compound  space group  case  functional  remark  result
non-crystalline SiBCN with 8 atom % H (represented by Si28B24N54C8H10)  -  reaction B-N + CH3OH → B-OCH3 + H-N of one molecule with one B-N bond, at one 1.44 Å bond picked as typical, with the attacked B bonded to 2 N and 1 C, and the leaving N to 2 B and 1 Si at angles of 117° and 121° to the bond  PBE0-D3(BJ) on r2SCAN+rVV10 geometries  not checked against measurements; the glass is a bond-switching model; other bonds change too; this glass's gap and easiest reactions may be those of defects; counted from a lower form of the glass  energy of the molecule beside the bond before it reacts (relative to the free gas and the empty glass) -0.62 eV
InAl3P4  P-43m, cubic  platinum substituting for aluminum (PtAl), an ordered alloy  HSE  -  zero phonon line (hole capture at charge -1) 1.24 eV; relaxation energy (hole capture at charge -1) 0.22 eV; mean phonon energy (hole capture at charge -1) 33 meV; lower bound on the Huang Rhys factor (hole capture at charge -1) 6.6; classical barrier to nonradiative capture (hole capture at charge -1) 1.20 eV; emission peak if radiative (hole capture at charge -1) 1.02 eV
self-standing TiO2(111) film of 4 cationic layers derived from the bulk brookite structure  -  indexed on a 9.2 × 5.4 × 5.1 Å cell, with 4 HF taken up on each face per 74 Å² cell  r2SCAN+rVV10  not checked against measurements; sensitive to the arrangement of H; the k-mesh can miss a band edge  electron affinity (from the bulk band edge, mean of both faces) 5.37 eV
the aqueous cleavage of the Si-O bond of Si(OH)3-OCH3 (a cluster model of deposited SiO2) by H3PO4  -  3 further explicit waters, etchant at 1 mol/L, associative path  LC-ωPBE-D3(BJ)/SMD//B3LYP-D4  this method missed its lab check; the change with temperature is unreliable  log10 of the Eyring rate per bond in s⁻¹ (80 °C, 1 mol/L of etchant) 1.7; log10 of the Eyring rate per bond in s⁻¹ (160 °C, 1 mol/L of etchant) 1.7
tetragonal WSi2(110)/TiN(111) CSL heterointerface (N-terminated TiN) with interstitial B  -  one solute atom per 0.71 nm², matched at 4:9 surface cells, rotated by 0.2°, TiN strained by 1.2% and 0.4%  r²SCAN  not checked against measurements; an idealized interface, with no sites tried inside the TiN; the fracture surfaces are metastable  free-surface segregation energy from an interstitial site in bulk WSi2 (negative if bound) (solute on the TiN fracture surface) -4.24 eV
wurtzite GaN  P6_3mc, hexagonal  iridium substituting for gallium (IrGa), charge -1, spin 3/2, about C3v symmetry, nucleus: Ga with 4 N at 1.95 Å, 5.25 Å from the atom with the most spin  r2SCAN on HSE06 geometries  -  quadrupole coupling eQVzz/h of ⁶⁹Ga -0.59 MHz; net spin on the atom (in its Voronoi cell) 0.003 electrons
InAlP2 (P-4m2) with Si on 12.5% of the Al sites (1.4×10²¹ cm⁻³)  -  ordered alloy, periodic array of neutral dopants, at the undoped r2SCAN lattice, no spin-orbit coupling  HSE06 on r2SCAN geometries  this method missed its lab check  theoretical change in the band gap (undoped host with as many electrons in jellium) -0.070 eV
amorphous ternary oxide containing gallium and zinc in a mole ratio of 1 to 1  -  O atom (neighbours Ga at 1.83 Å (which has 4 O), Ga at 1.90 Å (4 O), Zn at 1.98 Å (4 O); 3.75 Å from the defect) at an O vacancy (charge 0; the missing O was bonded to 2 Ga and 2 Zn; nearest metals Ga at 1.2 Å, Ga at 1.6 Å, Zn at 2.4 Å, Zn at 2.4 Å and Zn at 3.4 Å), 1 eV broadening, energy scale calibrated to ZnO's measured peak  r2SCAN with a full core hole  such values missed their lab check; a learned potential made the glass  onset of the O K-edge absorption (where the cross-section reaches 0.25 Mb) 532.24 eV; centroid of the O K-edge absorption (over 528 to 548 eV) 538.87 eV; peak energy of the O K-edge absorption (1st of 3 peaks) 536.2 eV; peak energy of the O K-edge absorption (2nd of 3 peaks) 538.1 eV; peak energy of the O K-edge absorption (3rd of 3 peaks) 543.4 eV
the (41-53) twin boundary in WC-type TaN  -  -  RPBE  not checked against measurements; a lower structure may exist; the cut leaves faces that lie above the crystal's plain ones  work of separation 3.30 J/m²
amorphous multicomponent oxide with In, Ga and Zn cations in a mole ratio of 1:2:1  -  metal atom (of those within 4 Å) whose 1s level changes most at interstitial H (charge +1)  LAK on r2SCAN geometries  such values missed their lab check, which had only other elements; a learned potential made the glass; some sites include a lasting rearrangement of the glass  size of the quadrupole coupling C_Q of ¹¹⁵In (mean over 10 sites where that is In) 237 MHz; size of the quadrupole coupling C_Q of ¹¹⁵In (lowest of 10 sites where that is In) 147 MHz; size of the quadrupole coupling C_Q of ¹¹⁵In (highest of 10 sites where that is In) 401 MHz; scatter (1σ) of the size of the quadrupole coupling C_Q of ¹¹⁵In (over 10 sites where that is In) 74 MHz; size of the quadrupole coupling C_Q of ¹¹⁵In (mean over the 4 sites where it's bonded to 5 O) 249 MHz; size of the quadrupole coupling C_Q of ¹¹⁵In (mean over the 5 sites where it's bonded to 6 O) 238 MHz
thermal atomic layer deposition of NiAl from sequential pulses of allyl(cyclopentadienyl)nickel(II) and Al(CH3)3 on the Al-terminated NiAl(100) surface  -  doses: 10 Pa for 2 s then 100 Pa for 10 s, with 5 s purges  a mean-field microkinetic model on RPBE//rev-vdW-DF2 (worse than guessing on published processes)  this model missed its lab check; growth from the precursor alone may be false; the precursor already loosens a ligand as it lands; the model has no sink for the precursor's carbon, so any that stays limits growth; saturation is unsure, as dense layers rebuild the surface; no growth of NiAl, with solid C favoured; that may be false, as this functional puts deposition too far uphill; not yet steady  net Al growth per cycle (200 °C) 0.017 atoms/nm²; net Ni growth per cycle (200 °C) 0.012 atoms/nm²
amorphous ternary oxide containing indium and gallium in a mole ratio of 1 to 5  -  O atom (bonded to 1 In and 3 Ga; 2.77 Å from the defect) at an O vacancy with two H 3.9 and 4.1 Å away (charge 0; as two H on metals; the missing O was bonded to 3 Ga; the metals nearest to the vacant site are Ga at 2.1 Å, Ga at 2.1 Å, Ga at 2.8 Å, Ga at 2.9 Å and Ga at 2.9 Å)  LAK on r2SCAN geometries  such values missed their lab check; a learned potential made the glass; includes a lasting rearrangement of the glass  quadrupole coupling C_Q of ¹⁷O 2.81 MHz